{"compound": "zinc-blende indium arsenide", "system": "bismuth-on-arsenic substitution, neutral, defect concentration 1 × 10²⁰ cm⁻³", "method": "PBEsol (partly with r2SCAN force constants) + T-matrix and Boltzmann transport", "remark": "the same calculation in r2SCAN missed its lab check; the host's gap nearly or wholly closes in this functional", "κ_lat at 300 K with the defects modeled as pure mass disorder [W/(m·K)]": 13.8, "lattice thermal conductivity κ_L at 300 K including only the force-constant perturbation of the defect [W/(m·K)]": 16.6}
{"compound": "rhombohedral indium gallium zinc oxide (ZnInGaO4)", "space_group": "No. 160", "system": "gadolinium-on-zinc substitution, ordered cell, q = +1, no phonon-electron scattering, n_def = 1e20 cm⁻³, isotropic average", "method": "r2SCAN + T-matrix and Boltzmann transport", "remark": "this method missed its lab check on dopants that give free carriers; the defect's scattering is probably a little low; the real, disordered material conducts heat much less well", "κ_L (300 K, boundary MFP 20 nm) [W/(m·K)]": 4.85, "κ_L (300 K, boundary MFP 100 nm) [W/(m·K)]": 7.50, "κ_L (300 K, boundary MFP 1000 nm) [W/(m·K)]": 11.1}
{"compound": "cubic aluminum antimonide (AlSb)", "space_group": "No. 216", "system": "lanthanum-on-aluminum substitution, neutral, off-site La, vacancy–interstitial-like, defect concentration 1×10²⁰ cm⁻³", "method": "PBEsol (partly with r2SCAN force constants) + T-matrix and Boltzmann transport", "remark": "the same calculation in r2SCAN missed its lab check", "κ_lat at 300 K with the defects modeled as pure mass disorder [W/(m·K)]": 23.7, "lattice thermal conductivity κ_L at 300 K including only the force-constant perturbation of the defect [W/(m·K)]": 14.0}
{"compound": "zinc-blende boron phosphide", "space_group": "No. 216", "system": "arsenic interstitial, defect charge +1, carrier-phonon scattering not included", "method": "PBEsol (partly with r2SCAN force constants) + T-matrix and Boltzmann transport", "remark": "the same calculation in r2SCAN missed its lab check on dopants that give free carriers; rough, as it's largely extrapolated to long waves; from a small supercell, whose images affect the defect strongly", "κ_lat(300 K) at a defect concentration of 1×10²¹ cm⁻³ [W/(m·K)]": 38.5}
{"compound": "w-aluminum nitride", "system": "magnesium interstitial, neutral, defect concentration 1 × 10²⁰ cm⁻³", "method": "r2SCAN + T-matrix and Boltzmann transport", "remark": "this method missed its lab check", "lattice thermal conductivity perpendicular to the c axis at 300 K [W/(m·K)]": 128, "phonon thermal conductivity parallel to the c-axis at T = 300 K [W/(m·K)]": 113}
{"compound": "wurtzite ZnO", "space_group": "P63mc", "system": "Pd on Zn's site, charge +1, 3 unpaired electrons, no free-carrier scattering, 1e20 defects/cm³, averaged over directions", "method": "PBEsol (partly with r2SCAN force constants) + T-matrix and Boltzmann transport", "remark": "the same calculation in r2SCAN missed its lab check on dopants that give free carriers; leaves out scattering by the defect's spin or reorientation", "κ_lat at 300 K with the defects modeled as pure mass disorder [W/(m·K)]": 41.4}
{"compound": "4H-silicon carbide", "system": "yttrium-on-silicon substitution, 4H structure, k site of the Si sublattice, charge-neutral defect, 1 unpaired spin, mean over crystal directions", "method": "HSE06 (partly with r2SCAN force constants) + T-matrix and Boltzmann transport", "remark": "the same calculation in r2SCAN missed its lab check; leaves out scattering by the defect's spin or reorientation; rough, as its electronic state depends on the k-points", "k_L (300 K, defect conc. 1e17 cm⁻³) [W/(m·K)]": 466, "κ_L at 300 K with 1 × 10¹⁸ defects/cm³ [W/(m·K)]": 431, "κ_lat(300 K) at a defect concentration of 1×10¹⁹ cm⁻³ [W/(m·K)]": 314, "300 K lattice thermal conductivity at a defect density of 1E20 cm-3 [W/(m·K)]": 144}